compound; space group; system; functional; remark; isotropic ²⁹Si hyperfine coupling a [MHz]; axial ²⁹Si hyperfine coupling b (A∥ = a + 2b) [MHz]
α-quartz SiO2; P3221; Sn on Si's site next to interstitial H, charge 0, spin 1/2, about C1 symmetry, nucleus: Si with 4 O at 1.59 to 1.62 Å, 3.3 Å from the atom with the most spin; PBEsol on HSE06 geometries; the isotropic part lacks core polarization; -11.9; -1.57
4H-carborundum; P63mc; defect pair of an aluminum substitutional on silicon and hydrogen at an interstitial site, 4H polytype, charge -1, spin 1/2, on the quasi-cubic site of Si, about Cs symmetry, nucleus: Si with 4 C at 1.89 to 1.91 Å and 1 H at 2.02 Å, 2.02 Å from the atom with the most spin; DD-PBE0 on HSE06 geometries; "this charge is never the stable one; the isotropic part lacks core polarization"; -31.1; 0.34
diamond cubic elemental silicon; -; defect pair of a boron substitutional and manganese at an interstitial site, charge +1, spin 5/2, about C3v symmetry, nucleus: Si with 4 Si at 2.36 to 2.42 Å and 1 Mn at 2.82 Å, 2.82 Å from the atom with the most spin, mean of 3 alike; DD-PBE0 on HSE06 geometries; the isotropic part lacks core polarization; -4.76; -1.04
β-Si3N4; P63/m; C on Si's site, charge -3, spin 1/2, about C1 symmetry, nucleus: Si with 4 N at 1.71 to 2.13 Å and 1 C at 1.94 Å, 1.94 Å from the atom with the most spin; r2SCAN on HSE06 geometries; "this charge is never the stable one; the isotropic part lacks core polarization"; 31.9; 1.94